First-principles data

We ran HSE06 on a-GeSiAsSe (atomic ratio Ge:Si:As:Se = 11.5:10:24:54.5) (remark: a learned potential made the glass) and found that its theoretical gap without tail states is 2.28 eV.
We ran r2SCAN+D3 on a-GaGeAsS (atomic ratio Ga:Ge:As:S = 12:33:15:40) (remark: a learned potential made the glass) and found that its theoretical gap without tail states is 1.50 eV.
We ran HSE06 on amorphous As60Se20Te20 (remark: a learned potential made the glass) and found that its theoretical gap without tail states is 1.67 eV.
We ran HSE06 on a-GeAsSe (atomic ratio Ge:As:Se = 19:31:50) (remark: a learned potential made the glass) and found that its theoretical gap without tail states is 2.13 eV.